CaGa4O7 (#15), +1% uniaxial strain parallel to [010] / WC / theoretical bandgap energy 2.58 eV